DFT results

Q: What does DFT (r2SCAN) give for MnGa$_2$Se$_4$ (space group I-42m)?
A: The magnetization M is 0.00 μB/atom.

Task: estimate the rVV10 result for Ti5FeSn2 (space group Amm2) (at 15 GPa).
Answer: magnetization M 0.09 μB/atom

Task: estimate the rev-vdW-DF2 result for CrNbTe$_4$ (space group P2/m).
Answer: magnetization M 0.39 μB/atom

Task: estimate the DFT-PBEsol result for Fe3Cu3Sb2 (space group P-4m2).
Answer: magnetization M 0.87 μB/atom

Q: What does DFT-PBEsol give for ErNbC2 (space group R-3m)?
A: The magnetization M is 0.69 μB/atom.

Q: What does DFT-PBE give for perovskite KNiF$_3$ (+0.75% biaxial strain parallel to (001)) (remark: not the ground state)?
A: The magnetization M is 0.40 μB/atom.

Task: estimate the DFT (LDA) result for RuFe (space group Pm-3m).
Answer: magnetization M 1.29 μB/atom

Task: estimate the PBE+U result for Y$_3$PbVO$_8$ (space group Cmcm).
Answer: magnetization M 0.00 μB/atom

Q: What does DFT (r2SCAN) give for Mn$_2$ZrWO$_8$ (space group Amm2)?
A: The magnetization M is 0.67 μB/atom.

Q: What does DFT-PBEsol give for a two-dimensional (2D) nanosheet of MnBi$_2$S$_2$Te$_2$?
A: The magnetization M is 0.71 μB/atom.

Q: What does PW91 give for GdAgAl$_3$ (space group I4mm)?
A: The magnetization M is 1.41 μB/atom.

Task: estimate the DFT (LDA) result for FeCoNi$_2$ (space group Cm) (+3% biaxial strain parallel to (001)).
Answer: magnetization M 1.32 μB/atom

Q: What does r2SCAN+rVV10 give for EuFe2PAs (space group I4mm) (-1.6% uniaxial strain along [100])?
A: The magnetization M is 2.06 μB/atom.

Task: estimate the DFT (r2SCAN) result for Pb$_3$V$_2$O$_7$ (space group Ccce).
Answer: magnetization M 0.00 μB/atom

Q: What does DFT (LDA) give for TiRuO$_4$ (space group P2$_1$/c) ((010) biaxial strain, ε$_∥$ = +3%, ε$_⊥$ = 0)?
A: The magnetization M is 0.00 μB/atom.

Task: estimate the DFT (LDA) result for CoPtNi (space group Imm2) (-2% biaxial strain parallel to (001)).
Answer: magnetization M 0.91 μB/atom

Q: What does DFT-PBE give for Fe$_2$AsO$_5$ (space group I4$_1$/amd) (same cell size and shape as Fe$_2$PO$_5$)?
A: The magnetization M is 0.00 μB/atom.

Q: What does DFT-PBEsol give for Dy$_2$IrNi (space group Fm-3m)?
A: The magnetization M is 2.41 μB/atom.

Q: What does HSEsol give for Eu3O2S (space group P-3m1)?
A: The magnetization M is 3.50 μB/atom.

Task: estimate the DFT-PBEsol result for Mn$_2$PCl (space group P3m1) (ferromagnetic (0001) planes stacked antiferromagnetically).
Answer: magnetization M 0.76 μB/atom

Task: estimate the DFT-PBE result for LuNiAs (space group Cmcm).
Answer: magnetization M 0.00 μB/atom

Task: estimate the rSCAN result for cubic perovskite CaRuO$_3$ (remark: doubtful: the run may have ended in a false, metastable or unconverged electronic or spin state).
Answer: magnetization M 0.00 μB/atom

Task: estimate the hybrid DFT (HSE06) result for MnS (space group I-4m2).
Answer: magnetization M 0.00 μB/atom

As measured, CrO2 (P42/mnm) has a saturation moment per atom of 0.69 μB (0 K).
Q: What does DFT-PBEsol give for CrO$_2$ (space group Pnma) (ferromagnetic (010) planes stacked antiferromagnetically)?
A: The magnetization M is 0.00 μB/atom.

Task: estimate the PBE+U result for Li$_2$MoCo$_3$O$_8$ (space group Cc).
Answer: magnetization M 0.07 μB/atom

Task: estimate the DFT-PBEsol result for CuCo$_3$ (space group P4/mmm).
Answer: magnetization M 1.17 μB/atom

Task: estimate the DFT (r2SCAN) result for a two-dimensional (2D) nanosheet of V$_2$MoReSeS$_7$.
Answer: magnetization M 0.08 μB/atom

Q: What does DFT-PBEsol give for CoPb$_3$S$_4$ (space group Cmmm) (remark: not the ground state)?
A: The magnetization M is 0.34 μB/atom.

Q: What does DFT (r2SCAN) give for SrCoSi2O6 (space group C2/c)?
A: The magnetization M is 0.30 μB/atom.

Q: What does DFT-PBE give for CrNbF$_6$ (space group I4/mmm)?
A: The magnetization M is 0.38 μB/atom.

Q: What does DFT-PBE give for Al$_3$CoN (space group R3m)?
A: The magnetization M is 0.14 μB/atom.

Task: estimate the PBE+U result for NiZn$_3$Fe$_8$O$_{16}$ (space group Pmm2).
Answer: magnetization M 0.07 μB/atom